Computed values

| Compound | System | Theory | Remark | Increase in s-electron count within the atomic sphere relative to the same atom without the defect |
|---|---|---|---|---|
| amorphous InGaZnO4 (cooled at 270 K/ps) | In atom (with a share of the trapped electrons; neighbours O at 2.16, 2.18, 2.18 and 2.25 Å; nearest metal In at 2.89 Å; 2.48 Å from the defect) at an O vacancy holding one H (charge -1; as H on metal; the missing O was bonded to 1 In and 2 Ga; nearest metals Ga at 1.7 Å, Ga at 1.8 Å, In at 2.5 Å, Ga at 3.4 Å and Zn at 3.4 Å) | r2SCAN | a learned potential made the glass; metals trap two of the electrons, and in HSE06 such forms are almost never as stable as charge +1; includes a lasting rearrangement of the glass | 0.05 |